{"formula": "GaN", "sg": "P63mc", "case": "B4 structure, compression ∥ [2-1-10], uniaxial stress state", "xc": "r2SCAN", "length of the most stretched Ga–N bond at 10% compressive strain [angstrom]": 1.930, "length of the most stretched Ga–N bond at 12% compressive strain [angstrom]": 1.926, "length of the most stretched Ga–N bond at 14% compressive strain [angstrom]": 1.921}